[RPBE//rev-vdW-DF2] the reaction SiClF3* → SiF3* + Cl* on Si-terminated MnP-type RhSi(011) (axes b < a < c): transition-state energy referenced to the vapor-phase reactant = 1.16 eV
[HSE06 on r2SCAN geometries] amorphous phase of In-Ga-Zn-O with 5:1:6 cation stoichiometry, O atom (bonded to 3 In and 1 Zn; 2.44 Å from the defect) at an O vacancy holding two H (charge 0; as two H on metals; the missing O was bonded to 1 In and 3 Zn; nearest metals Zn at 1.9 Å, Zn at 1.9 Å, In at 2.1 Å, Zn at 2.2 Å and In at 3.6 Å) (remark: such values missed their lab check; a learned potential made the glass): ¹⁷O C_Q = 3.03 MHz
[r2SCAN with semicore states] amorphous In-Zn oxide (In:Zn = 1:3), O atom (bonded to 1 In and 3 Zn at 1.92 to 2.58 Å), defect-free, quenched sample 1 (remark: such values missed their lab check; a learned potential made the glass): ¹⁷O C_Q = 4.00 MHz
[rev-vdW-DF2] β-Si3N4(10-10) with NH2 and NH coverages of 4.5 and 4.5 nm⁻², band of the symmetric N-H stretch of hydrogen-bonded NH2 bonded to Si (6 modes per cell), simulation cell of 1.3 nm² (remark: not checked against measurements): I_IR per cell (E ⊥ surface) = 14 km/mol
[r2SCAN] Si dangling bond (backed by three O) with added F near the interface of SiO2 on Si(001) (model 4), 3.3 Å from interface 1 on the amorphous SiO2 side (remark: one site in one model; the site was built around H, so may be tight; a lower structure may be missing; not checked against measurements): energy gain on capture of a free F atom (positive if bound) without change of the charge state 0 = 7.05 eV, binding energy relative to an isolated F atom with the Fermi level at the Si conduction band minimum (positive = bound) = 7.05 eV
[ωB97M-V//ωB97X-D3(BJ)] Mg(OH)⁺ formation from gas-phase MgH(OH) (e⁻ + MgH(OH) → Mg(OH)⁺ + H + 2e⁻) (remark: not checked against measurements): thermochemical threshold at 0 K = 10.41 eV
[PBE0-D3(BJ)] gas-phase reaction Zr(NMe2)3(OiPr) → Zr(NMe2)2(OiPr) + NMe2 (remark: not checked against measurements): bond dissociation enthalpy, ΔH_298 = 350.2 kJ/mol, entropy of reaction at 298 K and 1 bar = 192 J/(mol K)
[r2SCAN+rVV10] fluorinated anatase TiO2(101) at 10.3 F/nm², ligand transfer F* + SiCl4 → Cl* + SiFCl3, which hands Cl to a top Ti atom (originally bonded to 4 O and 2 F), cell area 1.16 nm² (remark: not checked against measurements): E_ads before reaction (negative = bound) = -0.36 eV, energy of the separated products relative to the separated reactants = -0.33 eV, final-state energy before desorption, relative to the separated reactants = -0.70 eV, energy to desorb the gaseous product = 0.37 eV
[HSE06] bixbyite In2O3 [Ia-3], Si_In-N_O complex, charge +3, spin 1/2, on the In site with 6 O at a mean 2.19 Å, about C1 symmetry, nucleus: Si with 4 O at 1.73 to 1.82 Å and 1 N at 1.79 Å, part of the defect, 1.79 Å from the atom with the most spin (remark: the isotropic part lacks core polarization): ²⁹Si Fermi contact term = 33.3 MHz, ²⁹Si dipolar hyperfine coupling T (A∥ = a_iso + 2T) = -0.18 MHz
[r2SCAN+rVV10 on rescaled PBEsol geometries] NiSi2 (335) surface, CaF2 type, unreconstructed, vicinal of (111), intact Si-Ni-Si terrace layer, 3rd lowest-energy edge (PBEsol, midpoint μ), min. CN = 4 at Ni, ΔN_Si = −1 per period vs. bulk + terraces (remark: not checked against measurements): surface energy γ (chemical potentials midway between the pure elements' limits) = 1.66 J/m^2
[transition-state theory on rev-vdW-DF2//r2SCAN+rVV10] methylated amorphous SiO2 (a model of SiOCH), with 2.8 Si-CH3 and 1.4 OH per nm², butylphosphonic acid adsorbed, 1.45 nm² cell (remark: not checked against measurements; one patch of a glass that a learned potential made; the slab may have a lower form): Arrhenius activation energy for molecular desorption (250 °C) = 1.10 eV, decadic logarithm of the molecular desorption rate constant in s⁻¹ at 150 °C = 6.4, decadic logarithm of the molecular desorption rate constant in s⁻¹ at 250 °C = 8.9, decadic logarithm of the molecular desorption rate constant in s⁻¹ at 350 °C = 10.6, decadic logarithm of the molecular desorption rate constant in s⁻¹ at 450 °C = 11.8
[rev-vdW-DF2] C6H6* on Si-terminated C54-TiSi2(111) precovered with 18.4 Si*/nm², A = 1.36 nm² (remark: the surface itself rearranges; the layer rearranges into a lower form than its reference; an adsorbed state may be short-lived; the layer is metastable): shortest C–Si bond length between adsorbate and surface = 1.95 angstrom, longest C-C bond length in the adsorbate = 1.50 angstrom
[r2SCAN ΔSCF on r2SCAN+rVV10 geometries] clean cubic TaN(100) in a distorted geometry, C atom (in C3H10NSi; bonded to 3 H and Si, and to Ta of the surface) of reacted SiMe3(NHSiMe3) (split into C3H10NSi (on Ta) and C3H9Si (on Ta)), coverage = 0.65/nm2 (remark: not checked against measurements; the thin slab distorts; the surface is metastable, as it has a lower form; the slab is probably too thin, so it may be 0.4 eV off; other products may be lower): core-level C 1s binding-energy shift (relative to C bonded to 3 H and Si in gaseous SiMe3(NHSiMe3), after adding the adsorbate-free surface's work function) = -1.45 eV, initial-state part of the C 1s shift (relative to C bonded to 3 H and Si in gaseous SiMe3(NHSiMe3), after adding the adsorbate-free surface's work function) = 0.74 eV, final-state (screening) part of the C 1s shift (relative to C bonded to 3 H and Si in gaseous SiMe3(NHSiMe3), after adding the adsorbate-free surface's work function) = -2.19 eV
[LAK on r2SCAN geometries] a-InGaZnO4 cooled at a rate of 3 × 10¹² K/s, O atom (bonded to 1 Ga and 3 Zn; 3.89 Å from the defect) at an O vacancy (charge +2; the missing O was bonded to 2 In and 1 Zn; nearest metals In at 2.2 Å, Zn at 2.5 Å, Ga at 2.9 Å, In at 3.4 Å and Zn at 3.5 Å) (remark: such values missed their lab check; a learned potential made the glass): ¹⁷O C_Q = -3.14 MHz
[RPBE//rev-vdW-DF2] reaction MoCp(CO)2(NO)* → Mo(cyclo[CCHCHCHCH])(CO)2(NO)* + H* on Mo(110) precovered with 11.4 H per nm², A = 1.75 nm² (remark: an adsorbed state may be short-lived; the barrier may be too high, as the path starts above the reactants' lowest state): activation energy (E_a) relative to the adsorbed reactant state = 1.94 eV
[binary-encounter-Bethe (BEB) theory on Hartree-Fock orbitals with an ωB97M-V threshold] gaseous NbO(OMe)2, name: dimethoxooxoniobium (remark: not checked against measurements; Hartree-Fock's electronic state may differ from DFT's): k_ion (Maxwellian electrons, k_BT = 2 eV) = 3.9e-16 m³/s, k_ion (Maxwellian electrons, k_BT = 3 eV) = 2.6e-15 m³/s, k_ion (Maxwellian electrons, k_BT = 5 eV) = 1.6e-14 m³/s, k_ion (Maxwellian electrons, k_BT = 10 eV) = 8.5e-14 m³/s
[LDA on PBEsol geometries] NW2 [I41/amd], random substitution of nitrogen by hydrogen, 9% of N sites, equivalent to 3.1 per 100 total lattice sites: N(E_F) = 0.50 states/(eV atom)
[HSE06-D3(BJ)//r2SCAN+rVV10] F-terminated Si0.5Ge0.5(100)-(2×1) surface with one F per dimer atom, etch step H(g) → H (on its neighbour Si), with the surface's Ge-Si parted (the first reaction of H• near the Ge-Si back bond of (*Si)2GeF2; once the site has reacted with 1 F2), at a site where one Si atom starts bonded to Si at 2.35, Ge at 2.39, Ge at 2.39, Ge at 2.40 Å, 1.22 nm² cell (remark: not checked against measurements; one random arrangement of the alloy): ΔE_rxn (separated reactants → product) = -0.90 eV
[PBEsol on r2SCAN geometries] an extra La atom in amorphous TiO2, Fermi level at mid-gap (remark: not checked against measurements; a learned potential made the glass): minimum-energy charge state q = 3 e
[r2SCAN-D4//PBE0-D3(BJ)] gas-phase reaction Ag(C5Me5) → Ag + C5Me5 (remark: not checked against measurements): bond dissociation enthalpy, ΔH_298 = 108.9 kJ/mol
[detailed balance with unit sticking on r2SCAN+rVV10//rev-vdW-DF2] CH3CCC(CH3)O adsorbed on Co/Si-terminated CoSi2(110) (remark: the same calculation in rev-vdW-DF2 missed its lab check on binding energies): log10 of the rate constant for desorption in s⁻¹ at 200 °C = -15.7, log10 of the rate constant for desorption in s⁻¹ at 300 °C = -9.4, log10 of the rate constant for desorption in s⁻¹ at 400 °C = -5.1
[LAK on r2SCAN geometries] a-GaZnO (Ga:Zn = 1:5), O atom (bonded to 1 Ga and 2 Zn; 3.01 Å from the defect) at an O vacancy (charge +2; the missing O was bonded to 4 Zn; nearest metals Zn at 2.4 Å, Zn at 2.5 Å, Zn at 2.5 Å, Zn at 2.7 Å and Zn at 3.6 Å) (remark: such values missed their lab check; a learned potential made the glass): ¹⁷O C_Q = -3.39 MHz
[ωB97M-V//ωB97X-D3(BJ)] gaseous SBr⁺, cation of: sulfur monobromide: 2S+1 (ground state) = 3
[binary-encounter-Bethe (BEB) theory on Hartree-Fock orbitals with an ωB97M-V threshold] gaseous PEt, name: ethylphosphorus (remark: not checked against measurements): electron-impact total ionization cross section (TICS) at 10 eV = 0.336 Å², electron-impact total ionization cross section (TICS) at 12 eV = 0.951 Å², electron-impact total ionization cross section (TICS) at 15 eV = 2.04 Å², electron-impact total ionization cross section (TICS) at 20 eV = 4.16 Å², electron-impact total ionization cross section (TICS) at 30 eV = 7.08 Å², electron-impact total ionization cross section (TICS) at 50 eV = 9.19 Å²
[r2SCAN ΔSCF] monoclinic O2Zr, V_O-Al_Zr complex, charge +1, on the O site with 3 Zr at 2.05 to 2.16 Å, atom: O with 1 Al at 1.92 Å and 2 Zr at 2.05 to 2.09 Å, 1.9 Å from the defect (remark: such values missed their lab check): O 1s core-level shift relative to the same site in the perfect crystal = 0.35 eV, O 1s core-level binding energy shift relative to the average over O sites in the perfect crystal = 0.12 eV, O 1s BE shift due to initial-state effects, relative to the same lattice site in the pristine bulk = 0.19 eV, final-state contribution to the O 1s core-level shift relative to the same site in the perfect crystal = 0.16 eV
[r2SCAN+rVV10] Hf0.5Zr0.5O2 (polar orthorhombic Pca2₁) doped with Zn on 3.12% of the cation sublattice and charge-balanced by vacancies on 1.56% of O sites, one Zr16Hf15ZnO63 quasi-random supercell as a single-domain (001) film, equibiaxial strain of 0%, Voigt axes set with 1 on the long axis and 3 on the polarization vector counted from the fluorite structure (remark: not checked against measurements): elastic stiffness C44 = 85 GPa, elastic stiffness C55 = 84 GPa, elastic stiffness C66 = 121 GPa
[harmonic transition-state theory on rev-vdW-DF2] the reaction CO2* → CO* + O* on Rh(111) precovered with 9.9 CO per nm², 1.01 nm² cell (remark: this method missed its lab check on clean surfaces' barriers; the barrier may be too high, as the path starts above the reactants' lowest state): log10 of the forward rate constant in s⁻¹ at 200 °C = -2.7, log10 of the forward rate constant in s⁻¹ at 300 °C = -0.3, log10 of the forward rate constant in s⁻¹ at 400 °C = 1.4, log10 of the reverse reaction rate per site in s⁻¹ at unit coverages and 300 °C = 3.7, log10 γ (reaction probability per gas-phase collision with the surface, no blocking by the layer, 300 °C) = -13.0
[one-shot HSE06 on r2SCAN+rVV10 orbitals and geometries] free-standing HfO2 slab (parent phase: tetragonal P42/nmc, orientation: (112), cation layers: 8), reference cell for hkl: 3.6 × 3.6 × 5.2 Å, adsorbate loading per face: 1 HF per 36 Å² (remark: not checked against measurements; it may have no barrier to the lower form; sensitive to the arrangement of H; only metastable): Δ(E_vac − E_VBM) relative to the bare film (bulk VBM, mean of the two faces) = 2.48 eV
[r2SCAN-D4//ωB97X-D3(BJ)] gas-phase dissociative electron attachment e⁻ + InCl(NMe3) → In(NMe3) + Cl⁻ (remark: not checked against measurements): thermochemical threshold at 0 K = 1.04 eV
[optB88-vdW//PBE0-D3(BJ)] gas-phase reaction Al(hfac)(CH3)2 → Al(CF2C(O)CHC(CF3)O)(CH3) + CH3F, hfac: hexafluoroacetylacetonate (remark: not checked against measurements): 298 K enthalpy of reaction = 128.7 kJ/mol
[PBE0-D3(BJ)//ωB97X-D3(BJ)] dissociation of gaseous Ge2H6 into two GeH3 fragments (remark: not checked against measurements): bond dissociation energy at 0 K = 2.93 eV
[HSE06] V_O defect in the interface region of a-HfO2 on a-SiO2, 3.1 Å from interface 1 in a-SiO2, coordinated by 2 Si (remark: one site in one model; a metastable level; this method missed its lab check; includes rebonding): charge transition level above the a-HfO2 VBM for +1 → +2, at the fixed geometry of the initial charge state = 0.90 eV, E_relax after vertical transition (+1 → +2) = 2.31 eV, total mass-weighted displacement, +2/+1 = 15.7 amu^½ Å